First-principles data

AlNi (#12), +1.5% (001) biaxial strain / DFT-LDA / mean density of states in a window of roughly ±0.2 eV centred on EF: 0.427 states/eV per atom
NaAcFeH6 (#156) / PET-OMat-S (machine-learned potential) (remark: without LO-TO splitting) / ω_max(Γ): 1661 cm-1
GdAgSe2 (#109), under an applied pressure of 6 GPa / DFT (PBEsol) / calculated E_gap: 0.22 eV
FeCo2Rh (#12) / DFT (PBEsol) / minimum distance from Rh to any other atom: 2.537 angstrom